When the reaction N-H* + Hf(MeCp)2Me(OMe) → N-Hf(MeCp)2(OMe)* + CH4 (Hf(MeCp)2Me(OMe) = methoxo(methyl)bis(methylcyclopentadienyl)hafnium) at a full inhibitor layer of acetylacetone (enol) (bound by Hacac + NH2* → C5H7O2* + NH3; 3.4 per nm²) on amorphous Si3N4 with 4.3 NH2 and 4.3 NH per nm² (1.16 nm² cell) is calculated with r2SCAN+rVV10 (remark: not checked against measurements; from a constrained structure, not a true saddle; its edge-sharing tetrahedra may be unusually reactive; one patch of a glass that a learned potential made; the slab has a lower form), the transition-state energy (relative to the separated reactants) is 7.01 eV, the activation barrier (from the adsorbed state) is 7.82 eV and the shift of the transition-state energy by the inhibitor (inhibited less uninhibited surface, each at its best site) is 6.99 eV.

When the reaction O-H* + RuCpEt(CO)2 → O-Ru(C5H5)(CO)2* + C2H6 (RuCpEt(CO)2 = dicarbonyl(cyclopentadienyl)(ethyl)ruthenium) at a full inhibitor layer of bis(dimethylamino)dimethylsilane (bound by SiMe2(NMe2)2 + H* → SiC4H12N* + C2H7N; 0.7 per nm²) on methylated amorphous SiO2 (a model of SiOCH), with 2.8 Si-CH3 and 1.4 OH per nm² (1.45 nm² cell) is calculated with ωB97M-V//r2SCAN+rVV10 (remark: not checked against measurements; an unconfirmed saddle; one patch of a glass that a learned potential made; the slab may have a lower form), the transition-state energy (relative to the separated reactants) is 1.51 eV, the activation barrier (from the adsorbed state) is 2.26 eV and the shift of the transition-state energy by the inhibitor (inhibited less uninhibited surface, each at its best site) is 0.78 eV.

We ran rev-vdW-DF2//r2SCAN+rVV10 on the reaction [C6H17N2Si]* + Ru(C6H6)(chd) → [C6H17N2Si]Ru(C6H6)* + chd (Ru(C6H6)(chd) = (benzene)(1,3-cyclohexadiene)ruthenium) at a full inhibitor layer of bis(dimethylamino)dimethylsilane (bound by SiMe2(NMe2)2 → SiC6H17N2* + ½ H2; 1.9 per nm²) on clean Ru(0001) (1.57 nm² of surface per supercell) (remark: not checked against measurements; from a constrained structure, not a true saddle; the true top may be higher) and found that its transition-state energy (relative to the separated reactants) is 2.39 eV and its activation barrier (from the adsorbed state) is 3.03 eV.

We ran r2SCAN+rVV10 on the reaction O-H* + Ru(tmm)(CO)3 → O-Ru(CO)3(tmm·H)* (Ru(tmm)(CO)3 = tricarbonyl(trimethylenemethane)ruthenium) at a full inhibitor layer of aniline (bound by aniline + OH* → C6H6N* + H2O; 4.2 per nm²) on amorphous HfO$_{2}$ surface with an OH density of 6.7 nm⁻² (1.19 nm² of surface per supercell) (remark: not checked against measurements; from a constrained structure, not a true saddle; one patch of a glass that a learned potential made) and found that its transition-state energy (relative to the separated reactants) is 4.08 eV, its activation barrier (from the adsorbed state) is 4.57 eV and its shift of the transition-state energy by the inhibitor (inhibited less uninhibited surface, each at its best site) is 3.79 eV.